{"compound": "Al₂AsGaIn₃P₃Sb₂", "space_group": "R3, No. 146", "method": "PET-OMat-S (machine-learned potential)", "transverse speed of sound in a polycrystal [km/s]": 2.383, "elastic Debye temperature [K]": 263.7}
{"compound": "BaCuAgO2", "space_group": "C2/c", "method": "MACE-MPA-0 (machine-learned potential)", "transverse speed of sound in a polycrystal [km/s]": 1.595, "elastic Debye temperature [K]": 203.0}
{"compound": "Ga₂In₂PdSr", "space_group": "Cmc2₁, No. 36", "method": "r2SCAN", "transverse speed of sound in a polycrystal [km/s]": 1.949, "elastic Debye temperature [K]": 229.9}
{"compound": "HfO₁₂Y₄Zr₂", "space_group": "P-1, No. 2", "method": "SevenNet-l3i5+D3(BJ) (machine-learned potential)", "transverse speed of sound in a polycrystal [km/s]": 3.541, "elastic Debye temperature [K]": 496.8}